DFT results

amorphous InGaZnO4 generated with a cooling rate of 270 K/ps, O atom (bonded to 1 In, 1 Ga and 2 Zn; 3.00 Å from the defect) at an O vacancy (charge 0; the missing O was bonded to 2 In and 1 Zn; nearest metals Zn at 1.7 Å, In at 1.9 Å, In at 2.4 Å, Zn at 2.9 Å and Zn at 3.1 Å) by r2SCAN (remark: not checked against measurements; a learned potential made the glass; with the core hole its sign may differ) => initial-state O 1s core-level binding energy shift relative to the O average in the defect-free film 0.27 eV, O 1s binding energy shift in the initial-state approximation, relative to the same atom without the defect 0.10 eV